First-principles data

| Crystal | Symmetry | Case | Theory | Remark | Result |
|---|---|---|---|---|---|
| amorphous 1:2:1 indium-gallium-zinc oxide | - | O atom (bonded to 1 In and 2 Ga; 3.79 Å from the defect) at an O vacancy (charge +2; the missing O was bonded to 3 Ga; nearest metals Ga at 2.5 Å, Ga at 2.7 Å, Ga at 3.3 Å, Zn at 3.3 Å and Zn at 3.4 Å) | r²SCAN | such values missed their lab check; a learned potential made the glass; includes a lasting rearrangement of the glass; the sign means little, as η is near 1 | quadrupole coupling C_Q of ¹⁷O 5.30 MHz; field-gradient asymmetry η 0.97 |
| amorphous In-Ga-Zn oxide (In:Ga:Zn = 1:1:2) | - | In atom (with a share of the trapped electrons; neighbours O at 2.20, 2.21, 2.31, 2.34 and 2.39 Å; nearest metal Zn at 2.95 Å; 2.98 Å from the defect) at interstitial H (charge -1; as a hydroxyl; nearest metals Zn at 2.4 Å, Zn at 2.4 Å, Zn at 2.5 Å, Ga at 2.8 Å and In at 3.0 Å) | r2SCAN ΔSCF | not checked against measurements; a learned potential made the glass; it may ionize in a larger cell; metals trap two of the electrons, and in HSE06 such forms are almost never as stable as charge +1; without the cell's charged background, about 0.2 eV higher per unit of positive charge | core-level In 3d binding-energy shift (relative to its element's mean in the defect-free film) -0.27 eV |
| surface reaction CH$_{2}$CC_ads → CHCC_ads + H_ads on CoSi(100), Co/Si termination | - | - | harmonic transition-state theory on rev-vdW-DF2 | this method missed its lab check on barriers | log10 of the forward rate constant in s⁻¹ (200 °C) 5.1; log10 of the forward rate constant in s⁻¹ (300 °C) 6.4; log10 of the forward rate constant in s⁻¹ (400 °C) 7.3; log10 of the backward rate constant in s⁻¹ (300 °C, per site at unit coverages) 7.6 |
| the reaction CH3NC(CH3)NCH2* → CH2NC(CH3)NCH2* + H* on Ni-terminated δ-Ni2Si(100) (axes b < a < c) | - | - | rev-vdW-DF2 | - | C-H distance in the transition state (breaking bond) 1.60 Å; magnitude of the transition state's imaginary frequency (rigid slab) 968 cm-1; net Bader charge on the adsorbate in the transition state -0.94 e; zero-point correction to the forward barrier -0.16 eV |
| gaseous P(SH) | - | name: (sulfanyl)phosphorus | r2SCAN-D4//ωB97X-D3(BJ) | not checked against measurements; a ground state's spin is unsure | vertical ionization energy 8.47 eV; adiabatic ionization energy 8.37 eV; vertical electron affinity 1.20 eV; adiabatic electron affinity 1.29 eV |
| NH$_{2}$/NH-terminated amorphous Si$_{3}$N$_{4}$ (4.3 NH$_{2}$/nm², 4.3 NH/nm²) | - | reaction N-H* + TaCl5 → N-TaCl4* + HCl, slab cell with a surface area of 1.16 nm² | optB88-vdW//r2SCAN+rVV10 | r2SCAN+rVV10 missed its lab check on barriers; includes a surface proton's move; its edge-sharing tetrahedra may be unusually reactive; one patch of a glass that a learned potential made; the slab has a lower form | activation barrier (from the adsorbed state) 0.97 eV |
| Nb(110) with 0.8×10¹⁴ F/cm² on its terrace | - | etch step *Nb + *F → NbF(g) (the Nb is an adatom, and takes F from the terrace), A = 1.23 nm² per surface cell | r2SCAN+rVV10 | not checked against measurements; a higher saddle may lie on the way | activation barrier 0.52 eV; reverse barrier (from the adsorbed products) 0.04 eV |
| antipolar o-ZrO$_{2}$ (010) film (Pbca, freestanding, 6 cation layers thick) | - | indexing cell 10.1 Å × 5.3 Å × 5.1 Å, H$_{2}$O uptake of 5 per 51 Å² per side | r2SCAN+rVV10 | not checked against measurements | effective coordination number in cation layer 1 (counted from the surface, mean of both faces) 6.8; effective coordination number in cation layer 2 (counted from the surface, mean of both faces) 6.8; effective coordination number in cation layer 3 (counted from the surface, mean of both faces) 6.8 |
| W | Im$\bar{3}$m | shear plane (110), shear direction [001], remaining stresses zero | r²SCAN | - | volume change (at 21% shear strain) 2.2 %; volume change (at 24.5% shear strain) 2.9 %; volume change (at 28% shear strain) 3.7 %; volume change (at 31.5% shear strain) 4.4 %; volume change (at 35% shear strain) 5.2 %; volume change (at 38.5% shear strain) 5.9 % |
| Ge | Fd$\bar{3}$m | germanium recoil atom, 4-fold coordinated by Ge, 144 atoms in the cell, 0 K, knock-on direction ≈3° from [110] and 37° from an outward bond vector, Ge atom 4.0 Å ahead and 0.2 Å off that line, one run with recoil energy 32.6 eV | HSE06 on r2SCAN geometries | not checked against measurements | potential energy over the perfect crystal's (at the trajectory's highest frame) 23.94 eV |
| gaseous [Y(iPr)3]2 | - | - | PBE0-D3(BJ) | - | shortest Y-C distance (centre to ligand) 2.356 Å; longest Y-C distance (centre to ligand) 2.919 Å; intrinsic atomic orbital charge on the central Y 1.11 e; Bader charge on the central Y 1.95 e; distance between the two central atoms 3.123 Å |
| anatase TiO2 with 2 Ga for Ti and 2 Sb for Ti in 8 formula units | - | lowest arrangement found, stress-free, space group P2 | r2SCAN+rVV10 | not checked against measurements | share of O in the valence band edge 0.96; share of Ti in the conduction band edge 0.75; share of O in the conduction band edge 0.11; share of Sb in the conduction band edge 0.07; share of Ga in the conduction band edge 0.06 |
| alpha-GeSe | Pnma | Sn incorporated on the Ge sublattice, Δμ$_{i}$ = 0 for all elements, relative to the elemental phases | rev-vdW-DF2 with HSE06 band edges | not checked against measurements | formation energy with Fermi level in mid gap -0.34 eV; most stable charge with Fermi level in mid gap 0.00 e |
| AlCl3(ads) on Si0.5Ge0.5(100)-(2×1)-Cl, with two Cl per dimer, one on each atom | - | non-dissociative adsorption, θ = 0.82 nm⁻² | HSE06-D3//r2SCAN+rVV10 | not checked against measurements; one random arrangement of the alloy; counts from the monomer, though the vapour can be largely dimers | adsorption energy (negative if bound) -0.70 eV |
| CNH$_{2}$_ads → CNH_ads + H_ads on aluminum-terminated RuAl(100) | - | - | r2SCAN+rVV10//rev-vdW-DF2 | the same calculation in rev-vdW-DF2 missed its lab check | activation barrier from the adsorbed reactant 1.02 eV |
| Al3 Ti1 | I4/mmm | Li incorporated on the Al sublattice, energetically preferred site among the inequivalent ones | optB86b-vdW on r2SCAN geometries | not checked against measurements | solution energy (against bulk Li and bulk Al) 1.12 eV |
| Ti interstitial within a freestanding 2H-MoSe$_{2}$ monolayer | - | - | dielectric-dependent range-separated hybrid r2SCAN | the same atoms are lower as another defect; such values missed their lab check | transition level above valence band (+1/0) 0.43 eV; transition level below conduction band (+1/0) 2.01 eV; transition level relative to the vacuum level (+1/0) -5.56 eV; transition level above valence band (0/-1) 2.06 eV; transition level below conduction band (0/-1) 0.38 eV; transition level relative to the vacuum level (0/-1) -3.93 eV |
| SiH$_{3}$N(C(CH$_{3}$)(NCH$_{3}$))(CH$_{3}$) on Si-terminated CoSi$_{2}$(111) | - | - | detailed balance with unit sticking on optB88-vdW//rev-vdW-DF2 | the same calculation in rev-vdW-DF2 missed its lab check on binding energies | log10 of the desorption rate constant in s⁻¹ (200 °C) 7.6; log10 of the desorption rate constant in s⁻¹ (300 °C) 9.6; log10 of the desorption rate constant in s⁻¹ (400 °C) 11.0 |
| monoclinic (P21/c) ZrO2 with Y on 6.25% of the cation sites and compensating vacancies on 1.56% of the O sites | - | clamped to the polar phase's (001) plane at -2% biaxial strain, in its own lowest orientation, one quasi-random Zr30Y2O63 cell | LDA | not checked against measurements | energy relative to the polar Pca21 film -11.0 meV per formula unit |
| antipolar orthorhombic (Pbca) ZrO2 with Sr on 6.25% of the cation sites and compensating vacancies on 3.12% of the O sites, with the dopants filling adjacent cation planes in turn, normal to the polar phase's b axis | - | Zr$_{30}$Sr$_{2}$O$_{62}$ supercell, cell shape and volume relaxed to zero stress | r²SCAN | not checked against measurements | energy relative to the polar Pca21 phase -12.8 meV per formula unit |
| loss of one I ligand (Al(Me-amd)I2* → Al(Me-amd)I* + I*) on the Al/Co-terminated CoAl(110) slab | - | Me-amd: N,N'-dimethylacetamidinate | rev-vdW-DF2 | this method missed its lab check | energy of the transition state relative to the gas-phase reactant -3.37 eV |
| AlMe3 adsorbed on hydroxylated β-Ga2O3(010), with 5.8 terminal OH and 5.8 bridging OH per nm² | - | undissociated, 0.73 molecules/nm² | RPBE-D3//r2SCAN+rVV10 | not checked against measurements; counts from the monomer, though the vapour can be largely dimers; at best metastable, as a reacted form is lower in r2SCAN+rVV10 | adsorption energy (negative if bound) -1.29 eV |
| gaseous TiCp2Cl | - | name: chlorobis(cyclopentadienyl)titanium | ωB97M-V//ωB97X-D3(BJ) | - | change in the cation's energy on relaxing from the neutral's geometry -0.06 eV; change in the anion's energy on relaxing from the neutral's geometry -0.24 eV |
| interstitial H in amorphous In-Ga-Zn oxide (In:Ga:Zn = 2:3:1) | - | 174-atom sample no. 4 | HSE06 + transition-state theory with r2SCAN prefactors | a learned potential made the glass; the activation energy is too high, to judge by measurements | log10 of the defect's diffusivity in cm²/s (charge +1, at 100 °C) -18.9; log10 of the defect's diffusivity in cm²/s (charge +1, at 200 °C) -15.4; log10 of the defect's diffusivity in cm²/s (charge +1, at 300 °C) -13.1; log10 of the defect's diffusivity in cm²/s (charge +1, at 400 °C) -11.5 |
| a-SiC:H with 42 at.% H (modeled as Si$_{40}$C$_{44}$H$_{60}$) | - | reaction Si-CH3 + H2 → Si-H + CH4 of one molecule with one Si-CH3 bond, at a representative 1.86 Å Si–C bond, with the attacked Si coordinated by 4 C, and the leaving C by 3 H and 1 Si at 107°, 113° and 114° to that bond | transition-state theory on r2SCAN+rVV10 | not checked against measurements; the glass is a bond-switching model; other bonds change too; no tunnelling or back reaction | log10 of the prefactor in s⁻¹ (including the zero-point term, 25 °C) 11.5; log10 of the rate constant in s⁻¹ (once the molecule is beside the bond, 400 °C) -10.5; log10 of the rate per bond in s⁻¹ (in equilibrium with the gas at 1 bar, 400 °C) -15.5; log10 of the prefactor in s⁻¹ (including the zero-point term, 400 °C) 11.4; log10 of the rate constant in s⁻¹ (once the molecule is beside the bond, 900 °C) -1.3; log10 of the rate per bond in s⁻¹ (in equilibrium with the gas at 1 bar, 900 °C) -6.1 |
| Ir_Ta in a-Ni$_{50}$Ta$_{50}$ | - | average over sites | RPBE on r2SCAN geometries | not checked against measurements; a learned potential made the glass; only 2 sites gave a value | substitution energy (against bulk Ir and bulk Ta) -1.05 eV |
| amorphous indium gallium oxide with an atomic In:Ga ratio of 1:2 | - | O atom (bonded to 2 In and 2 Ga; 3.09 Å from the defect) at an O vacancy holding one H (charge -1; as H on metal; the missing O was bonded to 2 In and 1 Ga; nearest metals Ga at 1.5 Å, In at 2.0 Å, In at 2.4 Å, Ga at 3.0 Å and Ga at 3.4 Å) | HSE06 on r2SCAN geometries | such values missed their lab check; a learned potential made the glass; metals trap two of the electrons, and in HSE06 such forms are almost never as stable as charge +1 | quadrupole coupling C_Q of ¹⁷O -2.28 MHz |
| NH* on Si-terminated Mo$_{5}$Si$_{3}$(110) | - | - | optB88-vdW//rev-vdW-DF2 | the same calculation in rev-vdW-DF2 missed its lab check | formation energy (against NH3(g) and H2(g)) -0.94 eV |
| NiAl | Pm-3m | step along [010] on the Al-ended (100) surface, unreconstructed, one layer high, from the vicinal (301) surface with terraces 8.6 Å wide, lowest-energy edge termination in PBEsol at midway chemical potentials, whose least coordinated atom is Al with 8 neighbours, with 0.5 fewer Al atoms per period than the crystal and its terraces would have, for the Al atom with 8 neighbours within 2.98 Å | GGA-PBEsol | - | outward displacement from the bulk site (normal to the vicinal surface) -0.07 Å; mean change in its bond lengths from the bulk -1.2 % |
| AlN(0001) with 0.75 ML NH$_{2}$ + 0.25 ML NH$_{3}$ on the surface Al atoms | - | reaction N-H* + butanal → N-(butanal·H)*, 1.00 nm² supercell, gas pressure 10 Pa | transition-state theory on rev-vdW-DF2//r2SCAN+rVV10 | this method missed its lab check on sticking probabilities; a lower, reacted state exists; the polar slab has an unscreened field; the product can fall back, so it assumes a further step that takes 1 s | log10 of the net rate per site in s⁻¹, ignoring competing reactions (150 °C) -17.7; log10 of the net rate per site in s⁻¹, ignoring competing reactions (250 °C) -17.2; log10 of the net rate per site in s⁻¹, ignoring competing reactions (350 °C) -16.9; log10 of the net rate per site in s⁻¹, ignoring competing reactions (450 °C) -16.6 |
| Co | P63/mmc | free-standing 0.74 nm thick (11-20) film, 6 atomic layers, 300 K, current along [0001] | r2SCAN on rescaled PBEsol geometries | not checked against measurements | ballistic conductance per width 10.4 G₀/nm; ballistic conductance per cross-sectional area 1.08 ×10¹⁵ S/m²; ratio to the bulk's ballistic conductance per area 0.792; ratio to the bulk's conductivity (at the same constant relaxation time) 0.909; share of the ballistic conductance in the majority spin channel 50 % |
| interfacial Co in the Mo(110)/Si$_{3}$N$_{4}$(0001) coincidence interface (beta polymorph of Si$_{3}$N$_{4}$) | - | solute occupying an Mo site 1.0 Å from the interface plane, one per 1.05 nm², surface cells matched 15:2, rotated by 19.5°, Si$_{3}$N$_{4}$ strained 3.6% and 1.5% | r²SCAN | not checked against measurements; an idealized interface, with no sites tried inside the Si3N4 | segregation energy from a substitutional site in bulk Mo (negative if bound) -0.39 eV |